Task: estimate the revTPSS result for W_Hf in trigonal Ti2HfCN2 (space group P3m1, trigonal) (1/4 substitution) (remark: doubtful: it includes the strain energy of another functional's geometry).
Answer: ΔE_sub 2.7 eV

Task: estimate the SCAN result for Ge substituting for Al (site 1 of 3) in InAl3O6 (space group R3) (1 in 12) (remark: doubtful: it includes the strain energy of another functional's geometry).
Answer: ΔE_sub 6.8 eV

Task: estimate the PBE result for Al substituting for Si (site 1 of 2) in HfZrSi2O8 (space group I-4m2) (1 in 6).
Answer: ΔE_sub 2.6 eV

Q: What does SevenNet-0 (machine-learned potential) give for In_Zn in tetragonal ZnCr2S4 (space group I41/amd, tetragonal) (1/4 substitution)?
A: The ΔE_sub is 0.5 eV.

Q: What does vdW-DF-C09 give for Hf_Sn in 2H-SnS2 (space group P-3m1, trigonal) (-2.4% (0001) epitaxial strain, dopant fraction 1/9) (remark: doubtful: it includes the strain energy of another functional's geometry)?
A: The ΔE_sub is -3.1 eV.

Q: What does PBEsol give for Sb_Te in a sheet of MoTe2 (1/24 substitution)?
A: The ΔE_sub is 1.2 eV.

Q: What does MACE-MPA-0 (machine-learned potential) give for Cu substituting for Ni (next to 4 Al and 10 Ni) in Ni3Al2 (space group P4/mmm) (1 in 24)?
A: The ΔE_sub is 0.3 eV.

Task: estimate the PET-OMat-S (machine-learned potential) result for S_Br (4-fold site) in monoclinic CsAgBr2 (space group P21/m, monoclinic) (1/16 substitution).
Answer: ΔE_sub 1.4 eV

Task: estimate the r2SCAN+D3(BJ) result for As_Se in monoclinic Sb4SeTe5 (space group P2/m, monoclinic) (1/4 substitution) (remark: doubtful).
Answer: ΔE_sub 0.9 eV

Q: What does PET-OMAD-S+D3(BJ) (machine-learned potential) give for Si_As (site 2 of 4) in monoclinic Ga3Al2As4Sb (space group Cm, monoclinic) (1/12 substitution)?
A: The ΔE_sub is 1.1 eV.

Q: What does PBEsol give for Ga_Si in rhombohedral CdSiH6 (space group R-3, rhombohedral) (1/4 substitution) (remark: doubtful: it includes the strain energy of another functional's geometry)?
A: The ΔE_sub is 1.1 eV.

Task: estimate the r2SCAN result for As substituting for Si in Ba3Al3SiGe2 (space group R32) (1 in 4) (remark: doubtful: it includes the strain energy of another functional's geometry).
Answer: ΔE_sub -0.8 eV